Calculated properties

Crystal & Symmetry & System & Functional & Remark & Result \\
\hline
alpha-Al2O3 & R-3c & C on Al's site next to interstitial H, charge +1, spin 1/2, about C1 symmetry, nucleus: O with 4 Al at 1.84 to 1.97 Å, 2.55 Å from the atom with the most spin & r2SCAN on HSE06 geometries & this charge is never the stable one & ¹⁷O quadrupolar coupling constant CQ 2.44 MHz; local spin population from Voronoi analysis 0.020 electrons \\
AlH(CH3)2F adsorbed on Al/Ir-terminated IrAl(110) & - & - & rev-vdW-DF2 & a bond is so stretched that an adsorbate may be little more than its pieces; some starts fell apart, so it may be short-lived & net atoms-in-molecules (AIM) charge of the adsorbate 0.07 e; work function shift on adsorption at 1 adsorbate per 1.02 nm² -0.35 eV; highest unscaled harmonic adsorbate frequency ω_max 3014 cm^-1 \\